Calculated properties

## (101)-oriented CuAl2-type NiTa₂ surface (I4/mcm), 9.6 Å thick film
GGA-PBE results
γ_surf: 2.74 J m⁻²